GaAl4N5 (space group I4/m), Hg substituting for Ga, 1 in 4
functional: r2SCAN meta-GGA
remark: doubtful: the moment doesn't fit the electron count, so bands are partly filled on this k-mesh
net spin moment of the cell: 0.852 μB
largest spin moment on one atom: 0.159 μB

triclinic WTi2VC4 (space group P-1, triclinic), Cr-for-W substitution (Cr_W), site fraction 1/4
functional: r²SCAN+rVV10
density of states within about 0.4 eV of the Fermi level: 0.355 states/eV per atom
spin polarisation near the Fermi level: -4.67 %
net spin moment of the cell: 1.696 μB
largest spin moment on one atom: 1.956 μB

rhombohedral La8GeTe4S3 (space group R-3m, rhombohedral), neutral vacancy on the Te sublattice (V_Te) (site 2 of 2), 32-atom host supercell
functional: DFT (PBEsol)
density of states within about 0.4 eV of the Fermi level: 0.550 states/eV per atom

double perovskite Ba2YSbO6, Ti-for-Y substitution (Ti_Y), site fraction 1/4
functional: r2SCAN meta-GGA
substitution energy: 2.6 eV

MgZnO2 (space group P-4m2), neutral Mg vacancy, 32-atom cell
functional: PBEsol+D3
net spin moment of the cell: 2 μB
largest spin moment on one atom: 0.488 μB

(110)-oriented cubic NbRhCuIn surface (space group F-43m, cubic), 8.9 Å thick
functional: DFT (PBEsol)
calculated band gap: 0.0 eV

tetragonal Mg4Sc5Al (space group P4/mmm, tetragonal), neutral antisite Sc on the Al sublattice (Sc_Al), 40 atoms per supercell, pure elements as reference
functional: r²SCAN+rVV10
formation energy: 1.4 eV

monoclinic InGaSSe (space group C2/m, monoclinic), Ge-for-Ga substitution (Ge_Ga), site fraction 1/6
functional: HLE16
calculated gap between filled and empty levels: 0.543 eV

tetragonal Cs2ZnSnTe4 (space group I-42m, tetragonal), Pb-for-Sn substitution (Pb_Sn), site fraction 1/4
functional: PET-OMat-S (machine-learned potential)
substitution energy: 0.6 eV

Pt3Sn2 (space group Pnma)
functional: DFT (PBEsol)
volume: 18 Å³ per atom

(100)-oriented tetragonal K2HgGeSe4 surface (space group I-42m, tetragonal), 7.9 Å thick
functional: r2SCAN meta-GGA
surface energy: 0.2 J/m²

tetragonal BaZn2Bi2 (space group I4/mmm, tetragonal), neutral vacancy on the Bi sublattice (V_Bi), 25 atoms per supercell, pure elements as reference
functional: AM05
remark: doubtful: it includes the strain energy of another functional's geometry
formation energy: 1.5 eV

(110)-oriented monoclinic CuSnBiTe3 surface (space group P21/m, monoclinic), 7.7 Å thick
functional: HSE06 hybrid DFT
ionization potential: 4.9 eV

NiSb2 (space group Pa-3), (001) surface, 12.4 Å film
functional: BEEF-vdW
work function: 4.2 eV

orthorhombic PuRuB4 (space group Cmmm, orthorhombic)
functional: r²SCAN-L
remark: not the ground state
net magnetic moment: 0.8 μB per atom

Si8Ge5Sn3 (space group P1), neutral Si vacancy (site 3 of 8), 32-atom cell
functional: r2SCAN meta-GGA
mean outward shift of the defect site's first shell of neighbours: -0.615 Å
largest shift of a host atom: 2.402 Å